Computed values

The (100) surface of Cu4Al (P21/m) (8.4 Å film) was studied in r2SCAN meta-GGA, where its work function equals 4.25 eV.
Hf4ZnGa (P4/mcc) was studied in r2SCAN meta-GGA, where its ΔHf equals -0.30 eV atom⁻¹.
Within r2SCAN meta-GGA, Rh_Ge× in Ca1 Ge2 Pd1 Rh1 (I-4m2) (supercell of 25 atoms) is found to have a mean radial shift ⟨Δr⟩ of the defect's first neighbours (negative if inward) of 0.036 Å and a largest displacement magnitude among host-lattice atoms of 0.092 Å.
ordered Mg2.5Zn0.5Cu2 (P4/mmm) was studied in optPBE-vdW (remark: doubtful: it includes the strain energy of another functional's geometry), where its ΔHf equals -0.12 eV atom⁻¹.
The (110) surface of LaScZn2 (P4/mmm) (7.3 Å film) was studied in HSE06 hybrid DFT (remark: doubtful: it includes the strain energy of another functional's geometry), where its specific surface energy equals 1.00 J/m2.
Within HSE06 hybrid DFT, Fe4 Ni1 Pd3 (C2/m) is found to have a calculated band gap of 0.00 eV.
P substituting for Se (site 2 of 2) in MgZnSe2 (Pmc21) (1 in 16) was studied in r2SCAN meta-GGA, where its ΔE_sub equals 2.62 eV.
Within HISS, the Hf2 N6 Y1 Zr3(100) surface (C2/m) (6.9 Å thick film) (remark: doubtful: it includes the strain energy of another functional's geometry) is found to have a specific surface energy of 1.74 J/m2.